DFT results

## In2PAs (space group P3m1)
HSE results
remark: doubtful: it includes the strain energy of another functional's geometry
energy relative to the P-3m1 ordering with 12% unlike pairs: 1.586 meV/atom

## hexagonal CaAuAs (space group P-6m2, hexagonal)
HSE12 results
calculated band gap E<sub>g</sub>: 0.0 eV

## trigonal Au<sub>3</sub>Ag<sub>4</sub>Cu<sub>2</sub>Sb<sub>3</sub> (space group P3m1, trigonal)
GGA-PBEsol results
mean atomic volume: 18 Å3/atom

## rhombohedral KNbO<sub>3</sub> (space group R3m, rhombohedral)
MACE-MPA-0 (machine-learned potential) results
Voigt–Reuss–Hill shear modulus: 29.07 GPa
E<sub>VRH</sub>: 79.14 GPa
single-crystal elastic constant C11: 177.5 GPa
single-crystal elastic constant C12: 67.25 GPa
single-crystal elastic constant C13: 44.90 GPa
single-crystal elastic constant C33: 187.8 GPa

## triclinic C<sub>4</sub>H<sub>5</sub>BrIN<sub>3</sub> (space group P-1, triclinic)
TASK results
remark: doubtful
hole effective mass (harmonic mean over directions): 7.216 m₀

## orthorhombic FeCu<sub>3</sub> (space group Cmcm, orthorhombic)
SCAN+rVV10 results
density of states within about 0.4 eV of the Fermi energy: 0.598 states/eV per atom
maximum local spin moment: 3.095 μB

## monoclinic Mn<sub>3</sub>Fe<sub>2</sub>Co (space group Cm, monoclinic)
GGA-PBEsol results
density of states within about 0.2 eV of the Fermi energy: 1.347 states/eV per atom
spin polarisation of the electronic states near the Fermi level: 29.79 %
maximum local spin moment: 2.150 μB

## Sr3Ga (space group P4/mmm)
r²SCAN results
bulk modulus B: 19 GPa

## trigonal SrMg<sub>2</sub>Sb<sub>2</sub>O<sub>8</sub> (space group P-3, trigonal), fixed SrMg<sub>2</sub>P<sub>2</sub>O<sub>8</sub> cell
mBJ results
remark: doubtful
hole effective mass (harmonic mean over directions): 7.297 m₀

## hexagonal MgSiN<sub>2</sub> (space group P-6m2, hexagonal)
r²SCAN+rVV10 results
density of states within about 0.2 eV of the Fermi energy: 0.538 states/eV per atom
Fermi velocity averaged over the Fermi surface: 1.939 10⁵ m/s

## cubic MnRhCoSi (space group F-43m, cubic), biaxial ε<sub>∥</sub> = -2%, (001) plane
GGA-PBEsol results
m<sub>L</sub> (most magnetic element): 0.020 μB
elastic strain energy: 8.528 meV/atom
average of the two in-plane principal stresses (tension taken as positive): -5.461 GPa

## Ga4BN4As (space group R3m), at 1 GPa
DFT-LDA results
density of states within about 0.2 eV of the Fermi energy: 0.123 states/eV per atom

## cubic AuAgSn<sub>4</sub> (space group Fd-3m, cubic)
PET-OMat-S (machine-learned potential) results
transverse sound velocity v<sub>t</sub> of the polycrystalline aggregate: 0.733 km s⁻¹
Debye temperature Θ<sub>D</sub> from the average sound velocity: 83.94 K

## tetragonal Y<sub>5</sub>Cu<sub>4</sub>Ga (space group P4/mmm, tetragonal)
PET-MAD-S 1.6 (machine-learned potential) results
remark: without LO-TO splitting
highest-frequency Γ mode without LO–TO splitting: 168 cm⁻¹

## tetragonal Zr<sub>2</sub>SiGeO<sub>8</sub> (space group I-4m2, tetragonal)
TPSS results
calculated minimum vertical band gap: 4.665 eV

## trigonal Mg<sub>2</sub>BeCd<sub>3</sub>Se<sub>6</sub> (space group P3m1, trigonal)
rSCAN results
calculated band gap E<sub>g</sub>: 1.5 eV

## tetragonal NbRu<sub>5</sub>C<sub>4</sub> (space group P4/mmm, tetragonal)
r²SCAN results
mean atomic volume: 11 Å3/atom

## orthorhombic TaNbNi<sub>2</sub>Si<sub>2</sub> (space group Pmn2<sub>1</sub>, orthorhombic), P = 4 GPa
HSE results
calculated band gap E<sub>g</sub>: 0.0 eV

## triclinic Sr<sub>2</sub>Se<sub>3</sub> (space group P-1, triclinic)
r²SCAN+D3(BJ) results
mean atomic volume: 30 Å3/atom

## tetragonal Al<sub>3</sub>Ni<sub>4</sub> (space group I4/mmm, tetragonal)
GGA-PBEsol results
formation energy from the elements: -0.4 eV atom⁻¹

## Sn2HgSeTe2 (space group I4/mmm), on the lattice of Pb2HgSeTe2
GGA-PBEsol results
avg. NN distance r<sub>NN</sub>: 2.834 angstrom
average distance from the Sn site to its 6 nearest neighbors: 3.145 angstrom

## pyrite-type NiF<sub>2</sub>
optB88-vdW+SOC results
calculated band gap E<sub>g</sub>: 1.0 eV
expt.: NiF2 (P42/mnm): band gap 9.0 eV

## orthorhombic Ba<sub>2</sub>VO<sub>3</sub>H (space group Immm, orthorhombic), P = 12 GPa
HSE results
magnetic moment per atom: 0.0 μB/atom

## AgAlSiTe4 (space group I-4), +1.6% uniaxial strain along [001]
WC results
calculated band gap E<sub>g</sub>: 1.2 eV

## triclinic C<sub>26</sub>H<sub>26</sub>I<sub>2</sub>N<sub>2</sub>S<sub>3</sub> (space group P-1, triclinic)
rVV10 results
remark: doubtful
hole effective mass (harmonic mean over directions): 4.202 m₀

## monoclinic C<sub>6</sub>H<sub>9</sub>N<sub>3</sub>S<sub>2</sub> (space group P2<sub>1</sub>, monoclinic), +2.4% biaxial (001) strain at constant perpendicular cell length
r²SCAN-L results
effective mass of electrons: 3.08 m₀

## tetragonal Ca<sub>7</sub>Bi<sub>3</sub>O<sub>2</sub> (space group I4/mmm, tetragonal)
r²SCAN results
density of states within about 0.4 eV of the Fermi energy: 0.387 states/eV per atom
Voigt–Reuss–Hill shear modulus: 24.31 GPa
E<sub>VRH</sub>: 61.62 GPa
single-crystal elastic constant C11: 91.93 GPa
single-crystal elastic constant C12: 33.86 GPa
single-crystal elastic constant C13: 37.58 GPa

## monoclinic CdPb<sub>2</sub>SnS<sub>4</sub> (space group C2/m, monoclinic), fixed MgPb<sub>2</sub>SnS<sub>4</sub> cell
r²SCAN results
calculated minimum vertical band gap: 0.887 eV

## L10 FeNi
r²SCAN-L results
formation energy from the elements: -0.1 eV atom⁻¹

## cubic Rb<sub>3</sub>NiH<sub>6</sub> (space group Fm-3m, cubic)
GGA-PBEsol results
remark: doubtful
Poisson's ratio (Voigt–Reuss–Hill average): 0.276
polycrystalline P-wave velocity: 3.195 km s⁻¹
transverse sound velocity v<sub>t</sub> of the polycrystalline aggregate: 1.778 km s⁻¹
Debye temperature Θ<sub>D</sub> from the average sound velocity: 235.5 K

## TiMnCoPt (space group Pmmm)
r²SCAN results
remark: doubtful: it relaxed to a cell whose proportions differ from the given one's by over 8%
mean atomic volume: 14 Å3/atom

## trigonal Na<sub>2</sub>CeN<sub>2</sub> (space group P-3m1, trigonal)
PET-OMat-S (machine-learned potential) results
mean atomic volume: 16 Å3/atom